r2SCAN+rVV10 run on Pnma MoO3(100) on F-43m DyNiSb(110) finished: separation work = 1.93 J/m², minimum atom–atom distance between film and substrate = 2.00 Å, interfacial dipole energy = 2.75 eV
r2SCAN+rVV10 run on Fm-3m ThN(100) on F-43m ZnS(100), fit 2 (remark: this method failed a lab check: work of separation) finished: separation work = 1.80 J/m²
r2SCAN+rVV10 run on CdSe(110) (F-43m) with a CaO(100) (Fm-3m) overlayer finished: separation work = 0.436 J/m², minimum atom–atom distance between film and substrate = 2.28 Å, interfacial dipole energy = -1.53 eV
r2SCAN+rVV10 run on K2S(110) (Fm-3m) with a Cu2ZnGeS4(110) (I-42m) overlayer finished: separation work = 0.794 J/m², minimum atom–atom distance between film and substrate = 2.18 Å, interfacial dipole energy = 1.94 eV
r2SCAN+rVV10 run on C2/m NbSb2(10-1) on P-6m2 WN(0001) finished: separation work = 2.73 J/m², minimum atom–atom distance between film and substrate = 2.66 Å, interfacial contact potential = -0.374 eV
r2SCAN+rVV10 run on Nb(110) deposited on YF3(001) (remark: this method failed a lab check: a work of adhesion's change between two substrates) finished: ideal work of separation (W_sep) = 1.05 J/m², interfacial work of adhesion (bounded above by 2γ of the metal) = 1.05 J/m², contact angle θ = 125 °
r2SCAN+rVV10 run on MgB4(100) (Pnma) with an Ag(111) (Fm-3m) overlayer (remark: this method failed a lab check: work of separation) finished: separation work = 1.38 J/m²
r2SCAN+rVV10 run on YSi2(103) (I41/amd) with a Mg(10-10) (P63/mmc) overlayer finished: separation work = 1.37 J/m², minimum atom–atom distance between film and substrate = 2.56 Å, interfacial contact potential = -0.693 eV
r2SCAN+rVV10 run on PaAs(100) (Fm-3m) with a Mg(0001) (P63/mmc) overlayer finished: separation work = 1.22 J/m², minimum atom–atom distance between film and substrate = 2.69 Å, interfacial contact potential = 0.572 eV
r2SCAN+rVV10 run on ThO2(111) (Fm-3m) with a Li2S(111) (Fm-3m) overlayer finished: separation work = 1.39 J/m², minimum atom–atom distance between film and substrate = 1.84 Å, interfacial dipole energy = -0.793 eV
r2SCAN+rVV10 run on Fm-3m LiBr(110) on Fd-3m Si(110), fit 3 finished: separation work = 0.752 J/m², minimum atom–atom distance between film and substrate = 2.55 Å, interfacial dipole energy = -1.34 eV
r2SCAN+rVV10 run on SnO2(110) (P42/mnm) with a BaH2(001) (Pnma) overlayer finished: separation work = 1.58 J/m², minimum atom–atom distance between film and substrate = 1.79 Å, interfacial dipole energy = -2.87 eV
r2SCAN+rVV10 run on Cm AlGa3N4(010) [wurtzite (11-20)] on Cmcm Ta3N5(110) finished: separation work = 1.78 J/m², minimum atom–atom distance between film and substrate = 1.87 Å, interfacial dipole energy = 0.367 eV
r2SCAN+rVV10 run on WSe2(0001) (P63/mmc) with a Nd2O3(01-11) (P-3m1) overlayer, fit 2 finished: separation work = 0.389 J/m², minimum atom–atom distance between film and substrate = 2.86 Å, interfacial dipole energy = -0.104 eV
r2SCAN+rVV10 run on Ag2BaSnS4(001) (I222) with a GeAsSe(001) (Pnna) overlayer finished: separation work = 0.263 J/m², minimum atom–atom distance between film and substrate = 2.96 Å, interfacial dipole energy = -0.237 eV
r2SCAN+rVV10 run on ZnS(110) (F-43m) with an In4Te3(010) (Pnnm) overlayer finished: separation work = 0.202 J/m², minimum atom–atom distance between film and substrate = 2.77 Å, interfacial dipole energy = -0.371 eV
r2SCAN+rVV10 run on Fm-3m NaF(100) on Cmcm CsCuO(100) finished: separation work = 0.302 J/m², minimum atom–atom distance between film and substrate = 2.48 Å, interfacial dipole energy = 0.135 eV
r2SCAN+rVV10 run on AlGaAs2(100) (P-4m2) [zincblende (110)] with a BAs(110) (F-43m) overlayer, fit 2 finished: separation work = 1.43 J/m², minimum atom–atom distance between film and substrate = 2.04 Å, interfacial dipole energy = 0.577 eV
r2SCAN+rVV10 run on TiSi2(001) (Fddd) with a Ta2C(0001) (P-3m1) overlayer finished: separation work = 4.84 J/m², minimum atom–atom distance between film and substrate = 2.52 Å, interfacial contact potential = 1.32 eV
r2SCAN+rVV10 run on Ge2Sb2Te5(0001) (P-3m1) with a GeO2(100) (P42/mnm) overlayer finished: separation work = 0.269 J/m², minimum atom–atom distance between film and substrate = 3.10 Å, interfacial dipole energy = 1.04 eV
r2SCAN+rVV10 run on double-layer BiSbTe3 (remark: this method failed a lab check: work of separation) finished: interfacial work of separation = 0.310 J/m²
r2SCAN+rVV10 run on RuP2(101) (Pnnm) with a Sr3Ti2O7(001) (I4/mmm) overlayer finished: separation work = 1.13 J/m², minimum atom–atom distance between film and substrate = 1.64 Å, interfacial dipole energy = -2.76 eV
r2SCAN+rVV10 run on KAs(010) (P212121) with a BaZnO2(10-10) (P3121) overlayer finished: separation work = 0.710 J/m², minimum atom–atom distance between film and substrate = 2.35 Å, interfacial dipole energy = 0.609 eV
r2SCAN+rVV10 run on Cu(111) (Fm-3m) with a LaZn5(11-21) (P6/mmm) overlayer, fit 2 finished: separation work = 2.63 J/m², minimum atom–atom distance between film and substrate = 2.31 Å, interfacial contact potential = -1.03 eV
r2SCAN+rVV10 run on CeO2(111) (Fm-3m) with an Au(111) (Fm-3m) overlayer (remark: this method failed a lab check: work of separation) finished: separation work = 0.788 J/m²
r2SCAN+rVV10 run on Pm-3m LaSn3(110) on F-43m AlAs(110) (remark: this method failed a lab check: work of separation) finished: separation work = 0.987 J/m²
r2SCAN+rVV10 run on HfSe3(001) (P21/m) with a Co2Si(100) (Pnma) overlayer, fit 2 (remark: this method failed a lab check: work of separation) finished: separation work = 1.90 J/m²
r2SCAN+rVV10 run on NiAl(111) (Pm-3m) with a CoSn(0001) (P6/mmm) overlayer finished: separation work = 3.52 J/m², minimum atom–atom distance between film and substrate = 2.33 Å, interfacial contact potential = 0.328 eV
r2SCAN+rVV10 run on P21/m Ir4Si5(001) on P63/mmc Ru(0001) finished: separation work = 4.11 J/m², minimum atom–atom distance between film and substrate = 2.22 Å, interfacial contact potential = -0.757 eV
r2SCAN+rVV10 run on AgInS2(110) (I-42d) with a RbDyO2(10-11) (R-3m) overlayer, fit 2 finished: separation work = 0.722 J/m², minimum atom–atom distance between film and substrate = 2.04 Å, interfacial dipole energy = -2.86 eV
r2SCAN+rVV10 run on P63/m Nb3Te4(10-10) on Cmcm ZrSi(010) finished: separation work = 1.40 J/m², minimum atom–atom distance between film and substrate = 2.72 Å, interfacial contact potential = -0.762 eV
r2SCAN+rVV10 run on P63mc CdS(10-10) on I4/mmm Ba2PbO4(001) finished: separation work = 0.860 J/m², minimum atom–atom distance between film and substrate = 2.19 Å, interfacial dipole energy = 2.38 eV